Calculated properties

Ga6AlP2As5 [R3m], Se_P defect (next to 4 Ga), 16.7% Se by DFT (r2SCAN) -> lattice parameter a 3.991 angstrom, cell length c 67.99 angstrom, average bond length at the dopant site (4 nearest neighbors) 2.570 angstrom, ΔV_atom/V_atom 1.379 %
Ti2Zr3N5 [Immm] by DFT (r2SCAN) -> electronic density of states near the Fermi level (within about 0.4 eV) 0.358 states/eV per atom
SnBiSbTe4 [R3m], sheet, 2 layers by LAK (remark: doubtful) -> ionisation energy 4.74 eV
Mo6C5 [C2/m] by DFT (r2SCAN) -> ΔEf -0.01 eV/atom
distrontium copper trioxide (Sr2CuO3) [Immm], Y_Sr defect, 10% Y by DFT-PBEsol -> lattice parameter a 3.439 angstrom, b-axis length 3.902 angstrom, cell length c 12.52 angstrom, average bond length at the dopant site (7 nearest neighbors) 2.394 angstrom, ΔV_atom/V_atom -1.380 %
Cd5Se2Te3 [Cm], (010) surface, 6.9 Å film by PET-OMAD-S+D3(BJ) (machine-learned potential) -> surface energy per unit area 0.52 J m⁻²
Au2AgSn (010) [Cmcm], 10.2 Å film by DFT-PBEsol -> electron work function 4.65 eV
B5N2P3 (010) [Imm2], 14.8 Å film by PBE+D3(BJ) (remark: doubtful: it includes the strain energy of another functional's geometry) -> surface energy per unit area 2.14 J m⁻²
Hf2ZrSnO8 [Pmmm] by DFT (LDA) (remark: doubtful: it includes the strain energy of another functional's geometry) -> HfSnO4–HfZrO4 mixing energy (Pmmm endmembers as reference) 2.660 meV per atom
PtAl [P4/mmm], (110) surface, 11.4 Å film by SevenNet-l3i5 (machine-learned potential) -> surface energy per unit area 1.05 J m⁻²
indium monoarsenide (InAs), (110) slab, about 9 Å thick, with P for the outermost As by HSE03 -> computed energy gap 1.42 eV
ordered W0.75Mo0.25STe0.25Se0.75 [Pm] by MACE-MPA-0+D3(BJ) (machine-learned potential) -> arithmetic mean of the Voigt and Reuss shear moduli 37.46 GPa, Young's modulus (Voigt–Reuss–Hill average) 93.15 GPa, largest normal-mode wavenumber at the simulation cell's Brillouin-zone center 395.5 cm⁻¹, Poisson's ratio (Voigt–Reuss–Hill average) 0.243